Computed values

monoclinic YIrAgAl5 (C2/m, no. 12) (-2% uniaxial strain along [010]) was studied in r2SCAN+D3(BJ), where its density of states within about 0.4 eV of the Fermi level equals 0.308 states/eV per atom, its energy relative to the unstrained cell equals 3.024 meV/atom and its uniaxial stress, positive in tension equals -2.862 GPa.
Within DFT (PBEsol), Cd3S2Se (C2/c) is found to have a density of 6.447 g/cm³, a mean distance to the nearest neighbour of 2.697 Å, a lattice constant a of 6.725 Å, a lattice constant b of 11.63 Å, a lattice constant c of 6.709 Å and a β of the conventional cell of 109.4 °.
Within MACE-MPA-0 (machine-learned potential), cubic TiIrCoCu (F-43m, no. 216) is found to have a formation energy of -0.31 eV/atom.
Within HSE06 hybrid DFT, tetragonal TaMnPd6 (P4/mmm, no. 123) is found to have a magnetic moment of 0.59 μB/atom.
wolframite-type nickel molybdate (-1% biaxial strain in the (001) plane) was studied in DFT (PBEsol), where its volume equals 10.1 Å³/atom.
Within r2SCAN meta-GGA, orthorhombic ordered Mg0.5Hg0.5Te (Pmn21, no. 31) (-1.5% uniaxial strain along [010]) is found to have an electron effective mass of 0.11 m_e.
As7PS12 (Pm) (on the lattice of Sb7PS12) was studied in rev-vdW-DF2, where its electron effective mass equals 0.40 m_e.
cubic CaTiIrAl (F-43m, no. 216) was studied in PET-OMat-S (machine-learned potential), where its lowest optical phonon at the zone centre (negative if imaginary) equals 137.3 cm⁻¹.
Nb7Ti (I4/mmm) was studied in HSE06 hybrid DFT, where its volume equals 17.8 Å³/atom.
monoclinic GaB3N2Sb2 (Pm, no. 6) was studied in r2SCAN+rVV10, where its volume equals 14.5 Å³/atom.
monoclinic Ag2HgSiSTe3 (Cm, no. 8) was studied in r2SCAN meta-GGA, where its hole mass (harmonic mean over directions) equals 0.229 m_e.
Within r2SCAN meta-GGA, Ni2CuIn4 (R-3m) (remark: doubtful: two programs disagree under PBEsol) is found to have a density of 8.101 g/cm³ and a lattice constant c of 25.66 Å.
monoclinic BaCa5O6 (C2/m, no. 12) (+3% biaxial strain in the (001) plane) was studied in HSE06 hybrid DFT, where its calculated band gap equals 4.81 eV.
orthorhombic Sc2TiN3 (Cmcm, no. 63) was studied in HSE06 hybrid DFT, where its density of states within about 0.4 eV of the Fermi level equals 0.182 states/eV per atom.
orthorhombic In3PAs2 (Imm2, no. 44) (-1.6% biaxial strain in the (001) plane) was studied in DFT (PBEsol), where its volume equals 26.9 Å³/atom.
trigonal Sn3HfS3Se5 (P3m1, no. 156) was studied in DFT-LDA, where its onset of strong absorption (10 per μm) equals 1.621 eV, its reflectance at 589 nm equals 40.65 %, its refractive index at 589 nm equals 4.138, its extinction coefficient at 589 nm equals 1.219, its refractive index at 193 nm equals 1.548 and its extinction coefficient at 193 nm equals 2.571.